| Crystal | Space group | Method | Remark | Net moment [μB per atom] |
|---|---|---|---|---|
| MgZn4O5 | Cm | DFT-HSE06 | - | 0.00 |
| tetragonal Se4SnTeTl2 | I4/mcm | r2SCAN+rVV10 | - | 0.00 |
| orthorhombic BaLi10Mg2 | Fmmm | DFT-r2SCAN | - | 0.00 |
| tetragonal CrF6Li2 | P4_2/mnm | r2SCAN+U | the magnetic order is undecided | 0.22 |
| orthorhombic AgAlCd2S4 | Pmn2_1 | DFT-r2SCAN | - | 0.00 |
| triclinic BGGS | P1 | DFT-r2SCAN | - | 0.00 |
| Hf8C5 | R-3m | DFT-r2SCAN | - | 0.00 |
| beta-gallium sesquiselenide | - | optB86b-vdW | - | 0.00 |
| orthorhombic ordered In0.5Ga0.5O | Pbca | DFT-r2SCAN | - | 0.00 |
| rhombohedral BiO3Tm | R3c | PBE0 | 4f moments left out | 0.00 |
| orthorhombic barium bromide iodide | Pnma | r2SCAN+rVV10 | - | 0.00 |
| monoclinic As4Na4Sr2Ti | Cc | DFT-HSE06 | - | 0.00 |
| rhombohedral Bi6O8S | R-3 | DFT-r2SCAN | - | 0.00 |
| K4HgAs2 | R-3m | HSE06+D3 | - | 0.00 |
| monoclinic Sc2Si2Tc | C2/m | DFT-r2SCAN | - | 0.00 |
| monoclinic Cr3K2Te6 | C2/m | r2SCAN+rVV10 | the magnetic order is undecided | 0.78 |
| tetragonal AuCdCuSe4Si | I-4 | DFT-r2SCAN | - | 0.00 |
| tetragonal GaNiZn | P4_2/mmc | DFT-r2SCAN | - | 0.00 |
| CaAlSiO4F | C2/c | r2SCANh | - | 0.00 |
| triclinic Fe9O10 | P-1 | r2SCAN+U | - | 0.32 |
| monoclinic Cl8NSc5 | C2/m | DFT-r2SCAN | - | 0.02 |
| monoclinic CuGa3Ge2Ti4 | P2/m | DFT-r2SCAN | - | 0.00 |
| monoclinic AlCuSTe | Cc | r2SCAN+rVV10 | - | 0.00 |
| rhombohedral AsKNiO4 | R-3 | r2SCAN+U | - | 0.00 |